{"compound": "homogeneous gas reaction GeCl4 + CH3 → GeCl3 + CH3Cl (abstraction route)", "method": "transition-state theory with Eckart tunneling on ωB97M-V//ωB97X-D3(BJ)", "log10 of the rate constant in cm³ molecule⁻¹ s⁻¹ (100 °C, high-pressure limit)": -22.8, "log10 of the rate constant in cm³ molecule⁻¹ s⁻¹ (200 °C, high-pressure limit)": -20.6, "log10 of the rate constant in cm³ molecule⁻¹ s⁻¹ (300 °C, high-pressure limit)": -19.2, "log10 of the rate constant in cm³ molecule⁻¹ s⁻¹ (400 °C, high-pressure limit)": -18.2}
{"compound": "gas-phase silyl group transfer between AlH(CH3)2 and Si2H6 producing Al(SiH3)(CH3)2 and SiH4", "method": "transition-state theory with Eckart tunneling on CCSD(T)//ωB97X-D3(BJ)", "remark": "not checked against measurements", "log10 of the rate constant in cm³ molecule⁻¹ s⁻¹ (100 °C, high-pressure limit)": -25.2, "log10 of the rate constant in cm³ molecule⁻¹ s⁻¹ (200 °C, high-pressure limit)": -22.9, "log10 of the rate constant in cm³ molecule⁻¹ s⁻¹ (300 °C, high-pressure limit)": -21.4, "log10 of the rate constant in cm³ molecule⁻¹ s⁻¹ (400 °C, high-pressure limit)": -20.3}
{"compound": "gas-phase reaction SiCl3(CH2CH2CH3) + B(OH)(OSiH3)2 → SiCl2(CH2CH2CH3)(OB(OSiH3)2) + HCl", "system": "second reactant: a molecular model of boron's hydroxyl; surface modeled: silica", "method": "transition-state theory with Eckart tunneling on PBE0-D3(BJ)//ωB97X-D3(BJ)", "remark": "not checked against measurements; part of the path wasn't followed, so the barrier may be higher", "log10 of the rate constant in cm³ molecule⁻¹ s⁻¹ (100 °C, high-pressure limit)": -29.2, "log10 of the rate constant in cm³ molecule⁻¹ s⁻¹ (200 °C, high-pressure limit)": -26.5, "log10 of the rate constant in cm³ molecule⁻¹ s⁻¹ (300 °C, high-pressure limit)": -24.7, "log10 of the rate constant in cm³ molecule⁻¹ s⁻¹ (400 °C, high-pressure limit)": -23.5}
{"compound": "the gas-phase reaction MoH2Cp2 + B(OH)(OSiH3)2 → MoH(OB(OSiH3)2)Cp2 + H2", "system": "second reactant: a molecular model of boron's hydroxyl; surface modeled: silica", "method": "transition-state theory with Eckart tunneling on PBE0-D3(BJ)//ωB97X-D3(BJ)", "remark": "not checked against measurements", "log10 of the rate constant in cm³ molecule⁻¹ s⁻¹ (100 °C, high-pressure limit)": -39.7, "log10 of the rate constant in cm³ molecule⁻¹ s⁻¹ (200 °C, high-pressure limit)": -34.5, "log10 of the rate constant in cm³ molecule⁻¹ s⁻¹ (300 °C, high-pressure limit)": -31.1, "log10 of the rate constant in cm³ molecule⁻¹ s⁻¹ (400 °C, high-pressure limit)": -28.6}
{"compound": "the gas-phase silylation HfF4 + SiH2Cl2 → Hf(SiHCl2)F3 + HF", "method": "transition-state theory with Eckart tunneling on ωB97M-V//ωB97X-D3(BJ)", "remark": "not checked against measurements", "log10 of the rate constant in cm³ molecule⁻¹ s⁻¹ (100 °C, high-pressure limit)": -42.1, "log10 of the rate constant in cm³ molecule⁻¹ s⁻¹ (200 °C, high-pressure limit)": -36.1, "log10 of the rate constant in cm³ molecule⁻¹ s⁻¹ (300 °C, high-pressure limit)": -32.2, "log10 of the rate constant in cm³ molecule⁻¹ s⁻¹ (400 °C, high-pressure limit)": -29.5}
{"compound": "the gas-phase reaction Hf(N(CH3)2)3Cp + SiH3OH → Hf(N(CH3)2)3(OSiH3) + CpH", "system": "second reactant: a molecular model of a lone silanol, in its smallest model; surface modeled: silica", "method": "transition-state theory with Eckart tunneling on PW6B95-D3(BJ)//ωB97X-D3(BJ)", "remark": "not checked against measurements", "log10 of the rate constant in cm³ molecule⁻¹ s⁻¹ (100 °C, high-pressure limit)": -22.5, "log10 of the rate constant in cm³ molecule⁻¹ s⁻¹ (200 °C, high-pressure limit)": -21.0, "log10 of the rate constant in cm³ molecule⁻¹ s⁻¹ (300 °C, high-pressure limit)": -20.0, "log10 of the rate constant in cm³ molecule⁻¹ s⁻¹ (400 °C, high-pressure limit)": -19.3}
{"compound": "the gas-phase oxidative addition PtCl2(CO)2 + CH3OH → PtH(CH3O)Cl2(CO)2", "method": "transition-state theory with Eckart tunneling on r2SCAN-D4//ωB97X-D3(BJ)", "remark": "the same calculation in ωB97M-V missed its lab check on rates; may be far slower at low pressure", "log10 of the rate constant in cm³ molecule⁻¹ s⁻¹ (100 °C, high-pressure limit)": -47.0, "log10 of the rate constant in cm³ molecule⁻¹ s⁻¹ (200 °C, high-pressure limit)": -40.2, "log10 of the rate constant in cm³ molecule⁻¹ s⁻¹ (300 °C, high-pressure limit)": -35.7, "log10 of the rate constant in cm³ molecule⁻¹ s⁻¹ (400 °C, high-pressure limit)": -32.4}
{"compound": "gas-phase SiH2Cl2 activation by CuCl through oxidative addition to yield Cu(SiH2Cl)Cl2", "method": "transition-state theory with Eckart tunneling on r2SCAN-D4//ωB97X-D3(BJ)", "remark": "the same calculation in ωB97M-V missed its lab check on rates; needs a change of spin, so may be far slower; may be far slower at low pressure; a path in another spin may be far faster", "log10 of the rate constant in cm³ molecule⁻¹ s⁻¹ (100 °C, triplet path, high-pressure limit)": -38.0, "log10 of the rate constant in cm³ molecule⁻¹ s⁻¹ (200 °C, triplet path, high-pressure limit)": -32.7, "log10 of the rate constant in cm³ molecule⁻¹ s⁻¹ (300 °C, triplet path, high-pressure limit)": -29.2, "log10 of the rate constant in cm³ molecule⁻¹ s⁻¹ (400 °C, triplet path, high-pressure limit)": -26.7}
{"compound": "gas-phase silylation NiCp2 + SiH4 → Ni(SiH3)Cp + CpH", "method": "transition-state theory with Eckart tunneling on ωB97M-V//ωB97X-D3(BJ)", "remark": "not checked against measurements", "log10 of the rate constant in cm³ molecule⁻¹ s⁻¹ (100 °C, high-pressure limit)": -36.2, "log10 of the rate constant in cm³ molecule⁻¹ s⁻¹ (200 °C, high-pressure limit)": -31.2, "log10 of the rate constant in cm³ molecule⁻¹ s⁻¹ (300 °C, high-pressure limit)": -27.8, "log10 of the rate constant in cm³ molecule⁻¹ s⁻¹ (400 °C, high-pressure limit)": -25.4}
{"compound": "SiH4 + HI → SiH3I + H2 (gas-phase protonolysis)", "method": "transition-state theory with Eckart tunneling on ωB97M-V//ωB97X-D3(BJ)", "remark": "this method missed its lab check on rates", "log10 of the rate constant in cm³ molecule⁻¹ s⁻¹ (100 °C, high-pressure limit)": -34.5, "log10 of the rate constant in cm³ molecule⁻¹ s⁻¹ (200 °C, high-pressure limit)": -29.7, "log10 of the rate constant in cm³ molecule⁻¹ s⁻¹ (300 °C, high-pressure limit)": -26.5, "log10 of the rate constant in cm³ molecule⁻¹ s⁻¹ (400 °C, high-pressure limit)": -24.2}
{"compound": "abstraction reaction SiH(CH3)3 + H → SiH(CH2)(CH3)2 + H2 in the gas phase", "method": "transition-state theory with Eckart tunneling on ωB97M-V//ωB97X-D3(BJ)", "log10 of the rate constant in cm³ molecule⁻¹ s⁻¹ (100 °C, high-pressure limit)": -15.5, "log10 of the rate constant in cm³ molecule⁻¹ s⁻¹ (200 °C, high-pressure limit)": -14.5, "log10 of the rate constant in cm³ molecule⁻¹ s⁻¹ (300 °C, high-pressure limit)": -13.8, "log10 of the rate constant in cm³ molecule⁻¹ s⁻¹ (400 °C, high-pressure limit)": -13.3}
{"compound": "AlH(CH3)2 + HCl → AlH(CH3)Cl + CH4 (gas-phase protonolysis)", "method": "transition-state theory with Eckart tunneling on CCSD(T)//ωB97X-D3(BJ)", "remark": "the same calculation in ωB97M-V missed its lab check on rates", "log10 of the rate constant in cm³ molecule⁻¹ s⁻¹ (100 °C, high-pressure limit)": -14.1, "log10 of the rate constant in cm³ molecule⁻¹ s⁻¹ (200 °C, high-pressure limit)": -13.9, "log10 of the rate constant in cm³ molecule⁻¹ s⁻¹ (300 °C, high-pressure limit)": -13.6, "log10 of the rate constant in cm³ molecule⁻¹ s⁻¹ (400 °C, high-pressure limit)": -13.5}
{"compound": "the gas-phase protolysis SiH(CH3)3 + CH3OH → Si(CH3)3(OCH3) + H2", "method": "transition-state theory with Eckart tunneling on PBE0-D3(BJ)//ωB97X-D3(BJ)", "remark": "the same calculation in ωB97M-V missed its lab check on rates", "log10 of the rate constant in cm³ molecule⁻¹ s⁻¹ (100 °C, high-pressure limit)": -33.0, "log10 of the rate constant in cm³ molecule⁻¹ s⁻¹ (200 °C, high-pressure limit)": -29.1, "log10 of the rate constant in cm³ molecule⁻¹ s⁻¹ (300 °C, high-pressure limit)": -26.4, "log10 of the rate constant in cm³ molecule⁻¹ s⁻¹ (400 °C, high-pressure limit)": -24.5}
{"compound": "the gas-phase ligand exchange SiH2I2 + SiH2Cl2 → SiH2ClI + SiH2ClI", "method": "transition-state theory with Eckart tunneling on PW6B95-D3(BJ)//ωB97X-D3(BJ)", "remark": "not checked against measurements", "log10 of the rate constant in cm³ molecule⁻¹ s⁻¹ (100 °C, high-pressure limit)": -34.2, "log10 of the rate constant in cm³ molecule⁻¹ s⁻¹ (200 °C, high-pressure limit)": -30.1, "log10 of the rate constant in cm³ molecule⁻¹ s⁻¹ (300 °C, high-pressure limit)": -27.4, "log10 of the rate constant in cm³ molecule⁻¹ s⁻¹ (400 °C, high-pressure limit)": -25.5}
{"compound": "Rh(CH2CHCH2)3 + (CH3)2NNH2 → Rh(CH3N(CH3)NH)(CH2CHCH2)2 + CH3CHCH2 (protonolysis, gas phase)", "method": "transition-state theory with Eckart tunneling on ωB97M-V//ωB97X-D3(BJ)", "remark": "this method missed its lab check on rates", "log10 of the rate constant in cm³ molecule⁻¹ s⁻¹ (100 °C, high-pressure limit)": -26.6, "log10 of the rate constant in cm³ molecule⁻¹ s⁻¹ (200 °C, high-pressure limit)": -24.6, "log10 of the rate constant in cm³ molecule⁻¹ s⁻¹ (300 °C, high-pressure limit)": -23.2, "log10 of the rate constant in cm³ molecule⁻¹ s⁻¹ (400 °C, high-pressure limit)": -22.1}
{"compound": "reaction Ir(acac) + SiH2Cl2 → Ir(SiH2Cl)(acac)Cl in the gas phase", "system": "acac: acetylacetonate", "method": "transition-state theory with Eckart tunneling on PW6B95-D3(BJ)//ωB97X-D3(BJ)", "remark": "the same calculation in ωB97M-V missed its lab check on rates; in ωB97M-V at 300 °C it's limited by collisions, so only an upper bound; overstated, as the saddle lies below the reactants; may be far slower at low pressure", "log10 of the rate constant in cm³ molecule⁻¹ s⁻¹ (100 °C, high-pressure limit)": -9.6, "log10 of the rate constant in cm³ molecule⁻¹ s⁻¹ (200 °C, high-pressure limit)": -9.5, "log10 of the rate constant in cm³ molecule⁻¹ s⁻¹ (300 °C, high-pressure limit)": -9.5, "log10 of the rate constant in cm³ molecule⁻¹ s⁻¹ (400 °C, high-pressure limit)": -9.5}
{"compound": "the gas-phase silylation Ru(CH3)Cp(CO)2 + SiH4 → Ru(SiH3)(CH3)(CO)2 + CpH", "method": "transition-state theory with Eckart tunneling on PW6B95-D3(BJ)//ωB97X-D3(BJ)", "remark": "not checked against measurements; part of the path wasn't followed, so the barrier may be higher", "log10 of the rate constant in cm³ molecule⁻¹ s⁻¹ (100 °C, high-pressure limit)": -36.0, "log10 of the rate constant in cm³ molecule⁻¹ s⁻¹ (200 °C, high-pressure limit)": -31.0, "log10 of the rate constant in cm³ molecule⁻¹ s⁻¹ (300 °C, high-pressure limit)": -27.8, "log10 of the rate constant in cm³ molecule⁻¹ s⁻¹ (400 °C, high-pressure limit)": -25.5}
{"compound": "gas-phase CH3CH2I activation by RhCl(PF3) through oxidative addition to yield Rh(C2H5)ClI(PF3)", "method": "transition-state theory with Eckart tunneling on PBE0-D3(BJ)//ωB97X-D3(BJ)", "remark": "the same calculation in ωB97M-V missed its lab check on rates; needs a change of spin, so may be far slower; overstated, as the saddle lies below the reactants; may be far slower at low pressure; backside and radical paths weren't searched", "log10 of the rate constant in cm³ molecule⁻¹ s⁻¹ (100 °C, singlet path, high-pressure limit)": -9.8, "log10 of the rate constant in cm³ molecule⁻¹ s⁻¹ (200 °C, singlet path, high-pressure limit)": -10.7, "log10 of the rate constant in cm³ molecule⁻¹ s⁻¹ (300 °C, singlet path, high-pressure limit)": -11.5, "log10 of the rate constant in cm³ molecule⁻¹ s⁻¹ (400 °C, singlet path, high-pressure limit)": -12.1}
{"compound": "Ir(CH2CHCH2)(CO)3 + N2H4 → Ir(NH2NH)(CO)3 + CH3CHCH2 (gas-phase protonolysis)", "method": "transition-state theory with Eckart tunneling on PBE0-D3(BJ)//ωB97X-D3(BJ)", "remark": "the same calculation in ωB97M-V missed its lab check on rates", "log10 of the rate constant in cm³ molecule⁻¹ s⁻¹ (100 °C, high-pressure limit)": -21.8, "log10 of the rate constant in cm³ molecule⁻¹ s⁻¹ (200 °C, high-pressure limit)": -20.4, "log10 of the rate constant in cm³ molecule⁻¹ s⁻¹ (300 °C, high-pressure limit)": -19.4, "log10 of the rate constant in cm³ molecule⁻¹ s⁻¹ (400 °C, high-pressure limit)": -18.6}
{"compound": "the gas-phase insertion WH2Cp2 + SiH2 → WH(SiH3)Cp2", "method": "transition-state theory with Eckart tunneling on PW6B95-D3(BJ)//ωB97X-D3(BJ)", "remark": "the same calculation in ωB97M-V missed its lab check on rates; in ωB97M-V at 300 °C it's limited by collisions, so only an upper bound; overstated, as the saddle lies below the reactants; may be far slower at low pressure", "log10 of the rate constant in cm³ molecule⁻¹ s⁻¹ (100 °C, high-pressure limit)": -9.4, "log10 of the rate constant in cm³ molecule⁻¹ s⁻¹ (200 °C, high-pressure limit)": -9.3, "log10 of the rate constant in cm³ molecule⁻¹ s⁻¹ (300 °C, high-pressure limit)": -9.3, "log10 of the rate constant in cm³ molecule⁻¹ s⁻¹ (400 °C, high-pressure limit)": -9.3}
{"compound": "TiF4 + H2O2 → Ti(OOH)F3 + HF (gas-phase protonolysis)", "method": "transition-state theory with Eckart tunneling on CCSD(T)//ωB97X-D3(BJ)", "remark": "the same calculation in ωB97M-V missed its lab check on rates; its basis overbinds saddles with such heavy atoms, so the barrier is probably too low", "log10 of the rate constant in cm³ molecule⁻¹ s⁻¹ (100 °C, high-pressure limit)": -16.6, "log10 of the rate constant in cm³ molecule⁻¹ s⁻¹ (200 °C, high-pressure limit)": -16.1, "log10 of the rate constant in cm³ molecule⁻¹ s⁻¹ (300 °C, high-pressure limit)": -15.7, "log10 of the rate constant in cm³ molecule⁻¹ s⁻¹ (400 °C, high-pressure limit)": -15.4}
{"compound": "gas-phase reaction CH3CH2OH + Si(OH)(OSiH3)3 → H2O + Si(OSiH3)3(OCH2CH3)", "system": "second reactant: a molecular model of a lone silanol; surface modeled: silica", "method": "transition-state theory with Eckart tunneling on ωB97M-V//ωB97X-D3(BJ)", "remark": "not checked against measurements", "log10 of the rate constant in cm³ molecule⁻¹ s⁻¹ (100 °C, high-pressure limit)": -27.5, "log10 of the rate constant in cm³ molecule⁻¹ s⁻¹ (200 °C, high-pressure limit)": -25.3, "log10 of the rate constant in cm³ molecule⁻¹ s⁻¹ (300 °C, high-pressure limit)": -23.8, "log10 of the rate constant in cm³ molecule⁻¹ s⁻¹ (400 °C, high-pressure limit)": -22.7}
{"compound": "gas-phase silylation Si(CH3)3(N(CH3)2) + Si2H6 → CH3N(CH3)Si(CH3)2SiH3 + SiH3CH3", "method": "transition-state theory with Eckart tunneling on PW6B95-D3(BJ)//ωB97X-D3(BJ)", "remark": "not checked against measurements", "log10 of the rate constant in cm³ molecule⁻¹ s⁻¹ (100 °C, high-pressure limit)": -60.5, "log10 of the rate constant in cm³ molecule⁻¹ s⁻¹ (200 °C, high-pressure limit)": -51.0, "log10 of the rate constant in cm³ molecule⁻¹ s⁻¹ (300 °C, high-pressure limit)": -44.9, "log10 of the rate constant in cm³ molecule⁻¹ s⁻¹ (400 °C, high-pressure limit)": -40.5}
{"compound": "gas-phase reaction Ru(cymene) + Si(NH2)4 → RuH(NHSi(NH2)3)(cymene)", "system": "second reactant: a molecular model of an amino group; surface modeled: silicon nitride; cymene: p-cymene", "method": "transition-state theory with Eckart tunneling on PW6B95-D3(BJ)//ωB97X-D3(BJ) (ωB97X-V for some structures)", "remark": "not checked against measurements; another of the model's groups binds in the highest saddle, which may lie too low; needs a change of spin, so may be far slower; overstated, as the saddle lies below the reactants", "log10 of the rate constant in cm³ molecule⁻¹ s⁻¹ (100 °C, singlet path, high-pressure limit)": -9.6, "log10 of the rate constant in cm³ molecule⁻¹ s⁻¹ (200 °C, singlet path, high-pressure limit)": -9.5, "log10 of the rate constant in cm³ molecule⁻¹ s⁻¹ (300 °C, singlet path, high-pressure limit)": -9.6, "log10 of the rate constant in cm³ molecule⁻¹ s⁻¹ (400 °C, singlet path, high-pressure limit)": -10.2}
{"compound": "gas-phase reaction Si(CH3)2(N(CH3)2)2 + cyclo[NHSiH2NHSiH2] → Si(CH3)2(N(CH3)2)(cyclo[NSiH2NHSiH2]) + HN(CH3)2", "system": "second reactant: a molecular model of a silazane ring of two Si; surface modeled: silicon nitride", "method": "transition-state theory with Eckart tunneling on r2SCAN-D4//ωB97X-D3(BJ)", "remark": "not checked against measurements; a structure keeps a stray imaginary mode", "log10 of the rate constant in cm³ molecule⁻¹ s⁻¹ (100 °C, high-pressure limit)": -31.7, "log10 of the rate constant in cm³ molecule⁻¹ s⁻¹ (200 °C, high-pressure limit)": -28.4, "log10 of the rate constant in cm³ molecule⁻¹ s⁻¹ (300 °C, high-pressure limit)": -26.2, "log10 of the rate constant in cm³ molecule⁻¹ s⁻¹ (400 °C, high-pressure limit)": -24.7}
{"compound": "gas-phase formation of HfHCl3 and SiH3SiH2Cl from HfCl4 and Si2H6 via ligand exchange", "method": "transition-state theory with Eckart tunneling on r2SCAN-D4//ωB97X-D3(BJ)", "remark": "not checked against measurements", "log10 of the rate constant in cm³ molecule⁻¹ s⁻¹ (100 °C, high-pressure limit)": -30.5, "log10 of the rate constant in cm³ molecule⁻¹ s⁻¹ (200 °C, high-pressure limit)": -27.1, "log10 of the rate constant in cm³ molecule⁻¹ s⁻¹ (300 °C, high-pressure limit)": -24.9, "log10 of the rate constant in cm³ molecule⁻¹ s⁻¹ (400 °C, high-pressure limit)": -23.3}
{"compound": "the gas-phase ligand exchange SiF4 + Si2H6 → SiHF3 + SiH3SiH2F", "method": "transition-state theory with Eckart tunneling on PW6B95-D3(BJ)//ωB97X-D3(BJ)", "remark": "not checked against measurements", "log10 of the rate constant in cm³ molecule⁻¹ s⁻¹ (100 °C, high-pressure limit)": -36.3, "log10 of the rate constant in cm³ molecule⁻¹ s⁻¹ (200 °C, high-pressure limit)": -31.5, "log10 of the rate constant in cm³ molecule⁻¹ s⁻¹ (300 °C, high-pressure limit)": -28.3, "log10 of the rate constant in cm³ molecule⁻¹ s⁻¹ (400 °C, high-pressure limit)": -26.1}
{"compound": "the gas-phase reaction MoOCl4 + SiH3OH → MoO(OSiH3)Cl3 + HCl", "system": "second reactant: a molecular model of a lone silanol, in its smallest model; surface modeled: silica", "method": "transition-state theory with Eckart tunneling on CCSD(T)//ωB97X-D3(BJ)", "remark": "not checked against measurements; its basis overbinds saddles with such heavy atoms, so the barrier is probably too low", "log10 of the rate constant in cm³ molecule⁻¹ s⁻¹ (100 °C, high-pressure limit)": -16.7, "log10 of the rate constant in cm³ molecule⁻¹ s⁻¹ (200 °C, high-pressure limit)": -16.3, "log10 of the rate constant in cm³ molecule⁻¹ s⁻¹ (300 °C, high-pressure limit)": -15.9, "log10 of the rate constant in cm³ molecule⁻¹ s⁻¹ (400 °C, high-pressure limit)": -15.7}
{"compound": "MoF6 + (CH3)3CNH2 → Mo((CH3)3CNH)F5 + HF (protonolysis, gas phase)", "method": "transition-state theory with Eckart tunneling on ωB97M-V//ωB97X-D3(BJ)", "remark": "this method missed its lab check on rates", "log10 of the rate constant in cm³ molecule⁻¹ s⁻¹ (100 °C, high-pressure limit)": -24.2, "log10 of the rate constant in cm³ molecule⁻¹ s⁻¹ (200 °C, high-pressure limit)": -22.3, "log10 of the rate constant in cm³ molecule⁻¹ s⁻¹ (300 °C, high-pressure limit)": -21.0, "log10 of the rate constant in cm³ molecule⁻¹ s⁻¹ (400 °C, high-pressure limit)": -20.1}
{"compound": "the gas-phase ligand exchange B(CH3)3 + Zn(C2H5)2 → B(CH2CH3)(CH3)2 + Zn(C2H5)(CH3)", "method": "transition-state theory with Eckart tunneling on r2SCAN-D4//ωB97X-D3(BJ)", "remark": "not checked against measurements", "log10 of the rate constant in cm³ molecule⁻¹ s⁻¹ (100 °C, high-pressure limit)": -18.2, "log10 of the rate constant in cm³ molecule⁻¹ s⁻¹ (200 °C, high-pressure limit)": -17.7, "log10 of the rate constant in cm³ molecule⁻¹ s⁻¹ (300 °C, high-pressure limit)": -17.3, "log10 of the rate constant in cm³ molecule⁻¹ s⁻¹ (400 °C, high-pressure limit)": -17.0}
{"compound": "gas-phase formation of Nb(CH3)2Cl3 and SiH2ClCH3 from Nb(CH3)3Cl2 and SiH2Cl2 via ligand exchange", "method": "transition-state theory with Eckart tunneling on PBE0-D3(BJ)//ωB97X-D3(BJ)", "remark": "not checked against measurements", "log10 of the rate constant in cm³ molecule⁻¹ s⁻¹ (100 °C, high-pressure limit)": -35.3, "log10 of the rate constant in cm³ molecule⁻¹ s⁻¹ (200 °C, high-pressure limit)": -31.1, "log10 of the rate constant in cm³ molecule⁻¹ s⁻¹ (300 °C, high-pressure limit)": -28.3, "log10 of the rate constant in cm³ molecule⁻¹ s⁻¹ (400 °C, high-pressure limit)": -26.3}
{"compound": "gas-phase reaction Hf(MeCp)2(CH3)2 + cyclo[OSiH2OSiH2] → Hf(OSiH2OSiH2CH3)(MeCp)2(CH3)", "system": "second reactant: a molecular model of a siloxane ring of two Si; surface modeled: silica", "method": "transition-state theory with Eckart tunneling on ωB97M-V//ωB97X-D3(BJ)", "remark": "not checked against measurements; overstated, as the saddle lies below the reactants", "log10 of the rate constant in cm³ molecule⁻¹ s⁻¹ (100 °C, high-pressure limit)": -17.1, "log10 of the rate constant in cm³ molecule⁻¹ s⁻¹ (200 °C, high-pressure limit)": -17.0, "log10 of the rate constant in cm³ molecule⁻¹ s⁻¹ (300 °C, high-pressure limit)": -16.9, "log10 of the rate constant in cm³ molecule⁻¹ s⁻¹ (400 °C, high-pressure limit)": -16.8}